formula  case  functional  remark  ΔE$_r$ for forming the adsorbed products from the non-interacting reactants [eV]
a-Si$_3$N$_4$ with 4.3 F/nm² and 4.3 NH/nm²  reaction Ru(EtCp)2 → Ru(EtCp)* + EtCp* (opening one of the surface's Si-N bonds; Ru(EtCp)2 = bis(ethylcyclopentadienyl)ruthenium), 1.16 nm² cell  rev-vdW-DF2//r²SCAN+rVV10  not checked against measurements; its edge-sharing tetrahedra may be unusually reactive; one patch of a glass that a learned potential made; the slab has a lower form  1.79